{"formula": "TiCoPtGa", "sg": "F-43m", "xc": "r2SCAN meta-GGA", "D_calc [g/cm3]": 11.03, "ΔE vs. competing phases [meV atom⁻¹]": -20, "cohesion energy [eV per atom]": 5.21, "electronic DOS g(EF) [per eV per atom]": 0.18}
{"formula": "GaAl3Sb2As2", "sg": "C2", "xc": "r²SCAN+rVV10", "D_calc [g/cm3]": 4.40, "ΔE vs. competing phases [meV atom⁻¹]": 38, "cohesion energy [eV per atom]": 3.62}
{"formula": "Zr2GeSiTe2", "sg": "P-4m2", "xc": "DFT (PBEsol)", "D_calc [g/cm3]": 7.09, "ΔE vs. competing phases [meV atom⁻¹]": 3, "electronic DOS g(EF) [per eV per atom]": 0.09}
{"formula": "Cu2GeTe2S", "sg": "Imm2", "xc": "r2SCAN meta-GGA", "D_calc [g/cm3]": 5.67, "ΔE vs. competing phases [meV atom⁻¹]": 57, "cohesion energy [eV per atom]": 3.36, "electronic DOS g(EF) [per eV per atom]": 0.22}
{"formula": "AlTaMoO6", "sg": "P21/c", "xc": "r²SCAN+rVV10", "D_calc [g/cm3]": 7.04, "ΔE vs. competing phases [meV atom⁻¹]": 61, "cohesion energy [eV per atom]": 6.74}
{"formula": "Mn3Pt4Al", "sg": "P4/mmm", "xc": "r2SCAN meta-GGA", "D_calc [g/cm3]": 13.76, "ΔE vs. competing phases [meV atom⁻¹]": 22, "cohesion energy [eV per atom]": 5.33, "electronic DOS g(EF) [per eV per atom]": 0.22}
{"formula": "Rb2Ti3InBi4", "sg": "R-3m", "xc": "DFT (PBEsol)", "D_calc [g/cm3]": 7.00, "ΔE vs. competing phases [meV atom⁻¹]": 3, "electronic DOS g(EF) [per eV per atom]": 0.78}
{"formula": "NaSr14B5N15", "sg": "P4/m", "xc": "r2SCAN meta-GGA", "D_calc [g/cm3]": 4.13, "ΔE vs. competing phases [meV atom⁻¹]": 44, "cohesion energy [eV per atom]": 4.73, "electronic DOS g(EF) [per eV per atom]": 0.10}
{"formula": "NiMnFeNbO6", "sg": "R3", "xc": "r²SCAN+rVV10", "D_calc [g/cm3]": 5.62, "ΔE vs. competing phases [meV atom⁻¹]": 32, "cohesion energy [eV per atom]": 5.84}
{"formula": "KSc2AsS2", "sg": "P-3m1", "xc": "r²SCAN+rVV10", "D_calc [g/cm3]": 3.38, "ΔE vs. competing phases [meV atom⁻¹]": 9, "cohesion energy [eV per atom]": 4.99}
{"formula": "Ti4Nb2SnB10S2", "sg": "P-3m1", "xc": "r2SCAN meta-GGA", "D_calc [g/cm3]": 5.23, "ΔE vs. competing phases [meV atom⁻¹]": 40, "cohesion energy [eV per atom]": 6.40, "electronic DOS g(EF) [per eV per atom]": 0.15}
{"formula": "Ba2Pd3Ag14", "sg": "R-3m", "xc": "r2SCAN meta-GGA", "D_calc [g/cm3]": 9.19, "ΔE vs. competing phases [meV atom⁻¹]": 14, "cohesion energy [eV per atom]": 3.16, "electronic DOS g(EF) [per eV per atom]": 0.33}
{"formula": "B2 MgAu", "xc": "r2SCAN meta-GGA", "D_calc [g/cm3]": 10.50, "ΔE vs. competing phases [meV atom⁻¹]": -52, "cohesion energy [eV per atom]": 3.18, "electronic DOS g(EF) [per eV per atom]": 0.27}
{"formula": "In4TeSe3", "sg": "R-3m", "xc": "r²SCAN+rVV10", "D_calc [g/cm3]": 5.46, "ΔE vs. competing phases [meV atom⁻¹]": 11, "cohesion energy [eV per atom]": 3.24}
{"formula": "half-Heusler TiRuSb", "sg": "F-43m", "xc": "r2SCAN meta-GGA", "D_calc [g/cm3]": 7.82, "ΔE vs. competing phases [meV atom⁻¹]": 92, "cohesion energy [eV per atom]": 5.04, "electronic DOS g(EF) [per eV per atom]": 0.99}
{"formula": "Ba2ThZrO6", "sg": "P21/c", "xc": "r2SCAN meta-GGA", "D_calc [g/cm3]": 6.97, "ΔE vs. competing phases [meV atom⁻¹]": 35, "cohesion energy [eV per atom]": 6.86}